Computed values

We ran r2SCAN+rVV10 on a C atom (bonded to H, 2 C and Mg; one of 8 alike) of intact adsorbed Mg(EtCp)2 on α-cristobalite SiO2(101) with 4.9 single silanols per nm² (coverage 0.61 per nm²) and found that its d_C-H is 1.08 angstrom, its C–C bond length is 1.41 angstrom, its d_C-Mg is 2.48 angstrom and its height along the surface normal, measured from the adsorbate-free slab's topmost heavy atom is 3.4 angstrom.